Simulation summary

* the aqueous cleavage of the Ga-O bond of Ga(OH)2(H2O)-OIn(OH)2(H2O) (a cluster model of an oxide of In, Ga, Zn or Sn, such as IGZO or ITO) by HCl, 3 further explicit waters, etchant at 1 mol/L, its parts already together, a path on which the metal first binds the new group: PBE0-D3(BJ)/SMD//B3LYP-D4 (remark: this method missed its lab check; in ωB97M-V/SMD it lies below a neighboring minimum, so is no barrier from that side; includes the metal's uptake of water; the metal may hold too few waters; forms with a further bridge, which can be much lower, were left out) relative free energy of TS2 at 25 °C (Ga-O cleavage, separated reactants taken as zero) -48.7 kJ/mol
* alpha-cristobalite SiO₂ (101) surface, single silanol coverage 4.9 /nm², reaction O-WCl4* + H2O → O-WCl3(OH)* + HCl (co-reactant's ligand exchange; following O-H* + WCl5 → O-WCl4* + HCl; the grafted W is bonded to one O and one OH of the surface), 1.63 nm² surface cell: rev-vdW-DF2//r²SCAN+rVV10 (remark: not checked against measurements) energy of adsorption before reaction, with negative values for bound states -1.23 eV, energy of the separated products relative to the separated reactants 0.18 eV, energy of the separated products relative to the separated reactants, at the best site found -0.15 eV, energy change from separated reactants to products still adsorbed on the surface -0.20 eV, ΔE_des of the gaseous product 0.38 eV
* a-SiC:H with 42 at.% H (modeled as Si₄₀C₄₄H₆₀), reaction Si-C + H2O → Si-OH + H-C of one molecule with one Si-C bond, cleavage of one 1.92 Å bond chosen for a low-lying transition state, between an attacked Si bonded to 1 H and 3 C and a leaving C bonded to 4 Si at 82°, 110° and 130° to the cleaved bond: r²SCAN+rVV10 (remark: the glass is a bond-switching model) zero-point contribution to the precursor-state energy (referenced to the gas-phase molecule and pristine glass) 0.06 eV, zero-point contribution to the energy of reaction (referenced to the isolated molecule and pristine glass) 0.10 eV
* zinc blende CdS, Ti interstitial: DD-RSH-CAM (remark: a lower state may be missing; this method missed its lab check on levels) ZPL of the conduction-band-to-defect transition (initial charge state +3) 1.39 eV, reorganisation energy λ for electron capture by a centre of charge +3 0.63 eV, mean phonon energy ħω for electron capture at q = +3 37 meV, S (Huang–Rhys, lower bound) for e⁻ capture at q = +3 16.9, classical NMP barrier (e⁻ capture, initial charge state +3) 0.23 eV, free-to-bound emission peak (radiative electron capture, initial q = +3) 0.76 eV
* amorphous InGaZnO_x (In/Ga/Zn molar ratio 1/3/2), Zn atom (with a share of the trapped electrons; neighbours O at 1.96, 2.00 and 2.04 Å; nearest metal Ga at 2.46 Å; 1.52 Å from the defect) at an O vacancy (charge 0; the missing O was bonded to 1 In, 1 Ga and 2 Zn; nearest metals Ga at 1.5 Å, Zn at 1.5 Å, Zn at 2.3 Å, In at 2.7 Å and Ga at 3.4 Å): LAK ΔSCF on r²SCAN geometries (remark: not checked against measurements; a learned potential made the glass) E_B(Zn 2p) − ⟨E_B(Zn 2p, defect-free film)⟩ -0.21 eV
* YB₂C₂ (space group P4/mbm, tetragonal), r2SCAN lattice parameters and atomic positions: r2SCAN meta-GGA specific Sharvin conductance, (001) plane 0.542 ×10¹⁵ S/m², specific Sharvin conductance, (100) plane 0.497 ×10¹⁵ S/m², specific Sharvin conductance, (110) plane 0.503 ×10¹⁵ S/m², specific Sharvin conductance, (101) plane 0.504 ×10¹⁵ S/m², specific Sharvin conductance, (111) plane 0.508 ×10¹⁵ S/m²
* a free-standing (-111) film of 5 cation layers cut from monoclinic (P21/c) HfO2, with 6 H2O taken up on each face per 44 Å² cell: LDA on r²SCAN+rVV10 geometries (remark: the same calculation in r2SCAN+rVV10 missed its lab check) surface energy per unit area (mean of both faces, relative to the crystal and free H2O at 0 K) -1.66 J/m², ΔE_ads per H₂O vs. the bare slab (exothermic if negative) -1.384 eV
* InGaZnO₄ (amorphous, low density, 4.75 g/cm³), Zn atom (neighbours O at 1.89, 1.94, 1.96 and 2.07 Å; nearest metal In at 3.05 Å; 4.71 Å from the defect) at an O vacancy (charge +1; the missing O was bonded to 2 In and 1 Ga; nearest metals Ga at 1.8 Å, In at 2.1 Å, Zn at 3.3 Å, In at 3.5 Å and In at 3.7 Å): LAK on r²SCAN geometries (remark: a learned potential made the glass; this form is never the stable one in HSE06) s contribution to the local spin moment in the PAW sphere 0.003 electrons, p component of the local spin magnetization in the PAW sphere 0.002 electrons, d contribution to the atomic spin moment inside the PAW sphere 0.002 electrons
* amorphous InGaZnO_x (In/Ga/Zn molar ratio 3/1/1), O atom (bonded to 2 In and 1 Zn; 3.41 Å from the defect) at interstitial H (charge -1; as a hydroxyl; nearest metals In at 2.7 Å, In at 2.7 Å, In at 2.9 Å, In at 3.0 Å and Ga at 3.0 Å): LAK on r²SCAN geometries (remark: such values missed their lab check; a learned potential made the glass; metals trap two of the electrons, and in HSE06 such forms are almost never as stable as charge +1) NQCC C_Q for ¹⁷O 3.43 MHz
* dissociation step *RuO(C₆H₆) → *RuO + *C₆H₆ on the (10-11) facet of Ru: r²SCAN+rVV10//rev-vdW-DF2 (remark: the same calculation in rev-vdW-DF2 missed its lab check; close to its periodic image, so may depend on the cell's size) activation energy (E_a) relative to the adsorbed reactant state 0.12 eV
* 2×2 Ga adatom structure of clean GaN(000-1), reaction N2H4(g) → NH2* + NH2* (dissociative adsorption; NH2 goes to the N rest atom and NH2 to the Ga adatom) at an adatom and the nearest rest atom (bare Ga and bare N), 1.05 nm² surface cell: r²SCAN+rVV10 ZPE contribution to the surface reaction barrier E_a, referenced to the adsorbed reactant -0.09 eV, ΔZPE of the transition state relative to the separated reactants 0.00 eV, ΔE_ZPE of adsorption, prior to reaction 0.10 eV, zero-point vibrational contribution to the energy of reaction, with the separated reactants as the zero of energy and the product as the final state 0.01 eV
* rutile TiO2, (111) film at -3% biaxial strain, space group Cm, the ideal rutile cell's axes a ≤ b, single domain at 0 K and fixed strain: GGA-PBEsol (remark: the same calculation in r2SCAN+rVV10 missed its lab check; functionals disagree over twofold along one direction; functionals disagree on how polar it is; the cell is polar, so this may be a frozen ferroelectric's response; undoped rutile TiO2 comes out much too soft) smallest eigenvalue of the static dielectric tensor 89.4, intermediate principal static relative permittivity 132, static dielectric constant κ along the highest-permittivity principal axis 153
* clean AlN(10-10) slab, N atom (in C2H6N; bonded to 2 C, and to Al of the surface) of reacted SiH(NMe2)3 (split into C4H13N2Si (on Al and N) and C2H6N (on Al)), adsorbed at an areal density of 1.08/nm²: r²SCAN ΔSCF on r²SCAN+rVV10 geometries (remark: not checked against measurements; other products may be lower) N 1s binding energy shift with respect to N bound to 2 C and one Si in gaseous tris(dimethylamino)silane -1.24 eV, initial-state N 1s CLS (ref.: N bonded to 2 C and Si in gas-phase TDMAS, SiH(NMe2)3) 0.10 eV, final-state (screening) part of the N 1s shift (relative to N bonded to 2 C and Si in gaseous SiH(NMe2)3) -1.34 eV
* a free-standing (010) film of 6 cation layers cut from polar orthorhombic (Pca21) Hf0.5Zr0.5O2, polar axis c, Hf and Zr in alternate planes, with 2 HF taken up on each face per 27 Å² cell: one-shot HSE06 on r²SCAN+rVV10 orbitals and geometries (remark: not checked against measurements) surface energy per unit area (mean of both faces, relative to the crystal and free HF at 0 K) -0.83 J/m², total energy referenced to the bulk monoclinic (P21/c) crystal and isolated HF molecules at T = 0 K -164.4 meV per cation, total energy of the corresponding bulk phase relative to the bulk m-phase (P21/c) 66.1 meV per cation, ΔE_ads per HF vs. the bare slab (exothermic if negative) -2.211 eV
* 3C-SiC (space group F-43m), Br on C's site, charge +3, no free-carrier scattering, 1e20 defects/cm³: PBEsol (partly with r²SCAN force constants) + T-matrix and Boltzmann transport (remark: the same calculation in r2SCAN missed its lab check on dopants that give free carriers; the defect's scattering is probably a little low; from a small supercell, whose images affect the defect strongly) average phonon-defect relaxation rate 1/τ at 2 THz, force-constant change only 0.13 ns⁻¹, average phonon-defect relaxation rate 1/τ at 3 THz, force-constant change only 0.74 ns⁻¹, average phonon-defect relaxation rate 1/τ at 4 THz, force-constant change only 3.0 ns⁻¹, average phonon-defect relaxation rate 1/τ at 6 THz, force-constant change only 54 ns⁻¹, average phonon-defect relaxation rate 1/τ at 8 THz, force-constant change only 150 ns⁻¹, average phonon-defect relaxation rate 1/τ at 12 THz, force-constant change only 81 ns⁻¹
* dissociative electron capture by gaseous MoCl₂(NH₂) to give MoCl(NH₂) + Cl⁻: CCSD(T)//ωB97X-D3(BJ) (remark: not checked against measurements) thermodynamic energy threshold E_thr at 0 K 0.64 eV
* reaction Mo(CH2CHCH2)Cp(CO)2* → MoCp(CO)2* + CH2CHCH2* on Mo(110): RPBE//rev-vdW-DF2 (remark: this method puts whole depositions too far uphill) ΔE_r (each adsorbed species calculated separately) -1.49 eV
* gaseous IrO2F, name: fluorodioxoiridium: B2GP-PLYP-D3(BJ)//ωB97X-D3(BJ) (remark: not checked against measurements) vertical electron affinity (VEA) 1.89 eV, EA_adiab 2.35 eV, anion VDE 3.33 eV
* In₂O₃ (amorphous), reaction In-O + H2O → In-OH + H-O of one molecule with one In-O bond, one site selected for a low-lying transition state and product, d(In–O) = 2.07 Å, ∠In–O–In = 90° and 143° involving this bond, attacked In with 5 O neighbors, leaving O with 3 In: r²SCAN+rVV10 (remark: a learned potential made the glass; other bonds change too) zero-point contribution to the precursor-state energy (referenced to the gas-phase molecule and pristine glass) 0.07 eV
* interstitial B at the coincidence interface of B20 CoSi(001) with Ti-terminated TiN(111), one solute atom per 1.15 nm², matched at 6:15 surface cells, rotated by 0°, TiN strained by 1.5% and -2.4%: r2SCAN meta-GGA (remark: this method missed its lab check; an idealized interface, with no sites tried inside the TiN; the host has moments that may be an artifact; the interface was relaxed in a higher electronic state; the conductor would break within itself first) change in Griffith work of interfacial separation per solute atom (Rice-Wang, negative if embrittling), solute on the CoSi fracture surface 0.81 eV, ΔW_sep/A, solute on the CoSi fracture surface 0.11 J/m²
* gas-phase oxidative addition Pt(acac)2 + NH3 → PtH(acac)2(NH2), acac: acetylacetonate: r²SCAN-D4//ωB97X-D3(BJ) (remark: the same calculation in ωB97M-V missed its lab check on activation energies) Δ‡H at 298 K (singlet PES, referenced to separated reactants) 145.5 kJ/mol
* the gas-phase reaction Si(CH3)3(NHSi(CH3)3) + SiH(NH2)3 → SiH(CH3)3 + Si(CH3)3(NHSi(NH2)3), second reactant: a molecular model of a hydride on nitride; surface modeled: silicon nitride: transition-state theory with Eckart tunneling on ωB97M-V//ωB97X-D3(BJ) (remark: not checked against measurements) common logarithm of the limiting high-pressure reaction probability per collision at 100 °C -26.8, common logarithm of the limiting high-pressure reaction probability per collision at 200 °C -22.9, common logarithm of the limiting high-pressure reaction probability per collision at 300 °C -20.3, common logarithm of the limiting high-pressure reaction probability per collision at 400 °C -18.5
* amorphous InGaZnO_x (In/Ga/Zn molar ratio 2/1/2), Zn atom (bonded to 4 O; to 5 O without the defect; 2.94 Å from the defect) at interstitial H (charge -1; as H on metal; nearest metals Ga at 1.6 Å, Ga at 2.1 Å, Zn at 2.9 Å, Ga at 3.2 Å and Ga at 3.2 Å): LAK on r²SCAN geometries (remark: such values missed their lab check; a learned potential made the glass; usually not the lowest form at this charge) ⁶⁷Zn NQCC (C_Q) 14.5 MHz
* gaseous SbH3, name: antimony trihydride: ωB97X-D3(BJ) harmonic wavenumber of normal mode 1 of 6 in order of increasing frequency 829 cm^-1, harmonic wavenumber of normal mode 2 of 6 in order of increasing frequency 871 cm^-1, harmonic wavenumber of normal mode 3 of 6 in order of increasing frequency 872 cm^-1, harmonic wavenumber of normal mode 4 of 6 in order of increasing frequency 2020 cm^-1, harmonic wavenumber of normal mode 5 of 6 in order of increasing frequency 2022 cm^-1, harmonic wavenumber of normal mode 6 of 6 in order of increasing frequency 2022 cm^-1
* the reaction SiCl2N(C(CH3)(NCH3))(CH3)* → Me-amd* + SiCl2* on Ni-terminated δ-Ni2Si(100) (axes b < a < c), Me-amd: N,N'-dimethylacetamidinate: harmonic transition-state theory on RPBE//rev-vdW-DF2 lg(k_fwd/s⁻¹) at 200 °C 7.2, lg(k_fwd/s⁻¹) at 300 °C 8.1, lg(k_fwd/s⁻¹) at 400 °C 8.7, log10 of the reverse rate constant in s⁻¹ at 300 °C, per site at unit coverages 8.8
* amorphous InGaZnO_x (In/Ga/Zn molar ratio 4/2/3), O atom (bonded to 2 In and 1 Zn; 3.24 Å from the defect) at interstitial H (charge -1; as H on metal; nearest metals Zn at 1.6 Å, Zn at 2.0 Å, Ga at 2.5 Å, In at 3.2 Å and In at 3.2 Å): r2SCAN meta-GGA (remark: such values missed their lab check; a learned potential made the glass; usually not the lowest form at this charge) NQCC C_Q for ¹⁷O 5.71 MHz, EFG asymmetry parameter η 0.46
* initially bare Pt(111), after adsorbing 15.0 O per nm², reaction H2O(g) → O(surface) + H2(g), 0.80 nm² cell: r²SCAN+rVV10 (remark: this method missed its lab check; a rebuilt layer, which a real surface needn't reach; r2SCAN+rVV10's magnetism here may be an artefact) average reaction energy from zero to this coverage 1.58 eV
* SiH2(NEt2)2 adsorbed on a free monolayer of MoS2, not dissociated, surface concentration 0.72E14 cm-2: RPBE-D3//r²SCAN+rVV10 (remark: not checked against measurements) adsorption energy (negative if bound) -0.77 eV
* bare TiN(100), ordered monolayer of the alkyne C10H18 (R-C≡CH → RCC* + ½ H2, R = octyl), 4.48 molecules per nm², 2 per cell: r²SCAN+rVV10 on rev-vdW-DF2 geometries (remark: not checked against measurements) SAM formation energy per molecule vs the unfunctionalized surface and gas-phase precursor (negative if exothermic) -1.10 eV, work function of the bare surface 2.79 eV
* OH-terminated amorphous Al₂O₃ (7.2 OH nm⁻²), bis(ethylcyclopentadienyl)ruthenium adsorbed on a full inhibitor layer of aniline (bound by aniline + OH* → C6H6N* + H2O; 4.5 per nm²), 1.11 nm² supercell: r²SCAN+rVV10 (remark: one patch of a glass that a learned potential made; the slab has a lower form) shortest H···H distance between the molecule and an inhibitor 2.28 Å, Δz of the precursor's Ru from the undisturbed layer's top heavy atom, positive above it 2.8 Å, q_Bader of the adsorbed molecule 0.01 e
* the gas-phase reaction V(NtBu)(OiPr)3 → V(NtBu)(OiPr)2 + OiPr: PBE0-D3(BJ) (remark: not checked against measurements) BDE at 298 K 340.7 kJ/mol, ΔS_rxn at 298 K and 1 bar 212 J/(mol K)
* H-free amorphous silicon oxycarbide with 9 at.% C (Si₄₂C₁₀O₆₄ model), one He atom, at one cell's lowest site, centred 2.97 Å from the nearest atom of the undisturbed glass, closest contacts He to O 2.98 Å and He to O 3.07 Å: PBE0-D3(BJ) on r²SCAN+rVV10 geometries (remark: not checked against measurements; the glass is a bond-switching model) solution energy E_sol (gas-phase reference, negative = bound) -0.05 eV